Task: estimate the GGA-PBEsol result for neutral antisite Cu on the Ge sublattice in CuAlGe [#216] (24-atom host supercell).
Answer: density of states within about 0.4 eV of the Fermi level 0.288 states/eV per atom

Task: estimate the HSE result for Hf replacing Eu in EuLaI4 [#15] (1 out of 4) (remark: doubtful).
Answer: density of states within about 0.4 eV of the Fermi level 0.143 states/eV per atom